DFT results

Task: estimate the HSE06 on r²SCAN+rVV10 geometries result for cubic (zinc blende) Al0.67Sc0.33N with 8.33% cation substitution by Si and 8.33% anion substitution by C (stress-free, one quasi-random Al28Sc16Si4C4N44 cell) (remark: this method missed its lab check).
Answer: theoretical band gap (counting any defect levels) 2.68 eV

Q: What does HSE06 on r²SCAN+rVV10 geometries give for rutile TiO2 with 4 interstitial H and 1 Ti vacancy in 16 formula units (lowest arrangement found, stress-free, space group P1) (remark: not checked against measurements; the rutile cell can't hold a distortion that may lower it)?
A: The theoretical band gap is 3.50 eV.

Task: estimate the LDA result for rock salt AlN with Zn on 4.17% of the cation sites and O on 4.17% of the anion sites (stress-free, one quasi-random Al46Zn2N46O2 cell) (remark: the same calculation in HSE06 missed its lab check).
Answer: theoretical band gap (counting any defect levels) 4.49 eV

Task: estimate the HSE06 on r²SCAN+rVV10 geometries result for AlN (wurtzite), Sr content 8.33% and Hf content 8.33% of cation sites (stress-free, one quasi-random Al40Sr4Hf4N48 cell, lowest unconstrained path found for polarization reversal in 48 formula units).
Answer: theoretical band gap (at the transition state) 3.44 eV